Computed values

* NaCu2H2Se2O10 in C2/m: HSE06 (remark: doubtful) theoretical widest band gap in the vicinity of the Fermi level 1.678 eV
* Ag2HgSiSe2Te2 in C2, neutral antisite selenium on the silicon sublattice, 32-atom host supercell: HSE06 theoretical widest band gap in the vicinity of the Fermi level 0.919 eV, theoretical energy separation between the highest filled and lowest empty states 0.919 eV
* dittmarite-type KH2CoPO5, silicon-on-phosphorus substitution, 1/4 substitution: HISS (remark: doubtful: the cell isn't fully relaxed) theoretical widest band gap in the vicinity of the Fermi level 2.976 eV, theoretical energy separation between the highest filled and lowest empty states 2.976 eV, net magnetic moment of the simulation cell (spin only) 13 μ_B, largest local spin magnetic moment μ_spin 3.222 μ_B
* rock-salt silver monobromide in Fm-3m, iodine-on-bromine substitution, 1/16 substitution: PBEsol0 theoretical widest band gap in the vicinity of the Fermi level 2.451 eV, theoretical energy separation between the highest filled and lowest empty states 2.451 eV [lab value: undoped AgBr (Fm-3m): band gap 2.81 eV (approximate)]